Simulation summary

## CNbRuZr (space group P-6m2, hexagonal)
PET-MAD-S 1.6 (machine-learned potential) results
formation energy from the elements: -0.50 eV atom⁻¹

## KNaSSe (space group P3m1, trigonal)
MACE-MPA-0 (machine-learned potential) results
formation energy from the elements: -0.81 eV atom⁻¹